We ran r²SCAN on ScGa3O6 (space group Cm) (+1% biaxial strain in the (001) plane) and found that its energy relative to the unstrained structure is 0.870 meV atom⁻¹ and its ⟨σ∥⟩ (tension positive) is 1.719 GPa. We ran AM05 on tetragonal MnCoNi6 (space group P4/mmm) (+0.8% biaxial strain in the (001) plane) (remark: doubtful: it includes the strain energy of another functional's geometry) and found that its energy relative to the unstrained structure is 1.924 meV atom⁻¹. We ran rigid-ion Morse (force field) on BaSrZr2O6 (space group P4/mmm) (+1% biaxial strain in the (001) plane) and found that its energy relative to the unstrained structure is 3.793 meV atom⁻¹ and its ⟨σ∥⟩ (tension positive) is 4.056 GPa. When orthorhombic Co2Ni3Si10 (space group Immm) (+1.6% uniaxial strain along [010]) is calculated with MACE-MPA-0 (machine-learned potential), the energy relative to the unstrained structure is 1.162 meV atom⁻¹ and the σ_uniaxial (tensile > 0) is 1.769 GPa. We ran PET-OMAD-S (machine-learned potential) on orthorhombic LiC (space group Immm) (-2.25% biaxial strain in the (100) plane, other dimensions held) and found that its energy relative to the unstrained structure is 5.552 meV atom⁻¹ and its ⟨σ∥⟩ (tension positive) is -3.616 GPa. We ran PBE+D4 on trigonal ordered CdS0.5Se0.5 (space group P3m1) (+1.5% biaxial strain in the (0001) plane) and found that its energy relative to the unstrained structure is 3.055 meV atom⁻¹ and its ⟨σ∥⟩ (tension positive) is 1.212 GPa. When rhombohedral Mg2CdZn3O6 (space group R3) (+1.2% uniaxial strain along [0001]) is calculated with PET-OMat-S (machine-learned potential), the energy relative to the unstrained structure is 0.620 meV atom⁻¹ and the σ_uniaxial (tensile > 0) is 1.310 GPa. We ran PBEsol on trigonal ordered Cd0.5Zn0.5Se0.5Te0.5 (space group P3m1) (+1.6% uniaxial strain along [11-20]) and found that its energy relative to the unstrained structure is 1.122 meV atom⁻¹ and its σ_uniaxial (tensile > 0) is 0.825 GPa. When orthorhombic K4ZnP2 (space group C2221) (+1.5% biaxial strain in the (001) plane) is calculated with PET-OMAD-S+D3(BJ) (machine-learned potential), the energy relative to the unstrained structure is 1.850 meV atom⁻¹ and the ⟨σ∥⟩ (tension positive) is 0.642 GPa. We ran MACE-MPA-0 (machine-learned potential) on rhombohedral GdAgS2 (space group R3m) (-2.4% biaxial strain in the (0001) plane) and found that its energy relative to the unstrained structure is 8.558 meV atom⁻¹ and its ⟨σ∥⟩ (tension positive) is -2.215 GPa. When rhombohedral Ti2RuFeO6 (space group R3) (-2.25% uniaxial strain along [11-20], other dimensions held) is calculated with PBEsol, the energy relative to the unstrained structure is 4.713 meV atom⁻¹ and the σ_uniaxial (tensile > 0) is -7.221 GPa. When CsCl-type nickel monoaluminide (+1.5% biaxial strain in the (001) plane, other dimensions held) is calculated with EAM (force field), the energy relative to the unstrained structure is 5.059 meV atom⁻¹ and the ⟨σ∥⟩ (tension positive) is 4.601 GPa. When tetragonal niobium arsenide (space group I41md) (+3% biaxial strain in the (100) plane, other dimensions held) is calculated with PET-OMat-S (machine-learned potential), the energy relative to the unstrained structure is 31.58 meV atom⁻¹ and the ⟨σ∥⟩ (tension positive) is 8.859 GPa. When orthorhombic diniobium carbide (space group Pnma) (-0.8% uniaxial strain along [010]) is calculated with MACE-MPA-0 (machine-learned potential), the energy relative to the unstrained structure is 0.645 meV atom⁻¹ and the σ_uniaxial (tensile > 0) is -1.876 GPa. We ran PBE+D3(BJ) on trigonal ordered MoSSe0.25Te0.75 (space group P3m1) (+4.5% shear strain between [11-20] and [1-100]) and found that its energy relative to the unstrained structure is 9.103 meV atom⁻¹ and its tangential stress is 3.165 GPa. We ran MACE-MPA-0 (machine-learned potential) on alpha-tungsten disilicide (-2.4% biaxial strain in the (001) plane, other dimensions held) and found that its energy relative to the unstrained structure is 38.18 meV atom⁻¹ and its ⟨σ∥⟩ (tension positive) is -19.74 GPa. When monoclinic ordered GeSe0.5Te0.5 (space group Cm) (+3.6% shear strain between [100] and [010]) is calculated with PBEsol (remark: doubtful: a label or description may not fit the structure that was computed), the energy relative to the unstrained structure is 2.393 meV atom⁻¹ and the tangential stress is 0.944 GPa. We ran MACE-MPA-0 (machine-learned potential) on tetragonal zirconium silicon sulfide (space group P4/nmm) (+1% biaxial strain in the (001) plane, other dimensions held) and found that its energy relative to the unstrained structure is 4.111 meV atom⁻¹ and its ⟨σ∥⟩ (tension positive) is 3.817 GPa. When lithium fluoride (-1% uniaxial strain along [001]) is calculated with PBE, the energy relative to the unstrained structure is 0.346 meV atom⁻¹ and the σ_uniaxial (tensile > 0) is -0.924 GPa. When monoclinic ordered W0.25Mo0.75O3 (space group Pm) (+2.25% shear strain between [100] and [001]) is calculated with rev-vdW-DF2, the energy relative to the unstrained structure is 0.785 meV atom⁻¹ and the tangential stress is 0.858 GPa. We ran PET-OMat-S (machine-learned potential) on orthorhombic ordered Ta0.2Nb0.8N (space group Amm2) (+0.75% biaxial strain in the (001) plane) and found that its energy relative to the unstrained structure is 2.814 meV atom⁻¹ and its ⟨σ∥⟩ (tension positive) is 5.302 GPa. We ran EAM (force field) on hcp Ru (space group P63/mmc) (+0.75% biaxial strain in the (0001) plane) and found that its energy relative to the unstrained structure is 1.945 meV atom⁻¹ and its ⟨σ∥⟩ (tension positive) is 1.903 GPa. When trigonal Ge5Si (space group P3m1) (+0.75% biaxial strain in the (11-20) plane) is calculated with PBEsol, the energy relative to the unstrained structure is 1.294 meV atom⁻¹ and the ⟨σ∥⟩ (tension positive) is 1.237 GPa. When monoclinic Cd5HgSe6 (space group Cm) (-1.2% uniaxial strain along [100]) is calculated with PBEsol, the energy relative to the unstrained structure is 0.610 meV atom⁻¹ and the σ_uniaxial (tensile > 0) is -0.508 GPa.